DFT results

EuCa3Zn2 (P4mm) by HSE06 → near-Fermi-level density of states (DOS, window half-width ≈ 0.2 eV) 0.564 states/eV per atom, spin polarization near the Fermi level 17.04 %, VRH shear modulus G 15.34 GPa, polycrystalline Young's modulus (Hill) 37.62 GPa, c11 41.22 GPa, c12 12.43 GPa
cubic RuMoV2 (Fm-3m), cell parameters taken from Nb2MoRu by LDA → near-Fermi-level density of states (DOS, window half-width ≈ 0.2 eV) 0.679 states/eV per atom
hexagonal NiRu2Mo (P-6m2), under 1.5 GPa pressure by HSE06 → near-Fermi-level density of states (DOS, window half-width ≈ 0.2 eV) 0.935 states/eV per atom, average Fermi velocity 3.767 10⁵ m/s
tetragonal Ag2RhMg3 (P4/mmm) by AM05 → near-Fermi-level density of states (DOS, window half-width ≈ 0.2 eV) 0.300 states/eV per atom
tetragonal Au3PdTa2 (P4mm) by OFR2 → near-Fermi-level density of states (DOS, window half-width ≈ 0.2 eV) 0.618 states/eV per atom
cubic Hf3MgN4 (Pm-3m) by BEEF-vdW → near-Fermi-level density of states (DOS, window half-width ≈ 0.2 eV) 0.152 states/eV per atom, VRH shear modulus G 179.2 GPa, polycrystalline Young's modulus (Hill) 431.9 GPa, c11 520.4 GPa, c12 106.3 GPa, c44 162.7 GPa
WC-type hafnium monosulfide (P-6m2) by PBEsol → near-Fermi-level density of states (DOS, window half-width ≈ 0.2 eV) 0.068 states/eV per atom
MnP-type tungsten monophosphide (Pnma), -1% uniaxial strain parallel to [100] by PBEsol → near-Fermi-level density of states (DOS, window half-width ≈ 0.2 eV) 0.400 states/eV per atom, strain energy Es 1.207 meV/atom, uniaxial tensile stress (negative in compression) -2.835 GPa
tetragonal RhMoZr2 (P4/mmm), cell parameters taken from Zr2MoAg by SCAN → near-Fermi-level density of states (DOS, window half-width ≈ 0.2 eV) 0.905 states/eV per atom, average Fermi velocity 3.134 10⁵ m/s
cubic Cr2Ti (Fd-3m), -3% isotropic strain within the (001) plane by revTPSS → near-Fermi-level density of states (DOS, window half-width ≈ 0.2 eV) 0.538 states/eV per atom, strain energy Es 24.88 meV/atom, average in-plane normal stress (+ tensile, − compressive) -10.11 GPa
orthorhombic CrB4 (chromium tetraboride) (Immm), -0.8% uniaxial strain parallel to [100] by MVS → near-Fermi-level density of states (DOS, window half-width ≈ 0.2 eV) 0.094 states/eV per atom
rhombohedral Mo2Si3C5 (R3m), +1% isotropic strain within the (0001) plane by r2SCAN → near-Fermi-level density of states (DOS, window half-width ≈ 0.2 eV) 0.354 states/eV per atom, strain energy Es 3.176 meV/atom, average in-plane normal stress (+ tensile, − compressive) 4.413 GPa
cubic NiTaSi (F-43m), under 10 GPa pressure by LAK → near-Fermi-level density of states (DOS, window half-width ≈ 0.2 eV) 0.632 states/eV per atom, average Fermi velocity 4.211 10⁵ m/s
tetragonal MnCu4Se4 (I-42m), under 4 GPa pressure by PBEsol → near-Fermi-level density of states (DOS, window half-width ≈ 0.2 eV) 0.329 states/eV per atom, spin polarization near the Fermi level 93.16 %, largest on-site spin moment 3.138 Bohr magnetons
monoclinic MoWGe2Si2 (Cm) by BEEF-vdW → near-Fermi-level density of states (DOS, window half-width ≈ 0.2 eV) 0.138 states/eV per atom
cubic Ti3Te (Pm-3m) by optB88-vdW → near-Fermi-level density of states (DOS, window half-width ≈ 0.2 eV) 1.433 states/eV per atom